{"compound": "monazite LaCrO4", "method": "HSE06 hybrid DFT", "calculated least direct gap [eV]": 2.39, "calculated band gap with spin-orbit coupling [eV]": 2.31}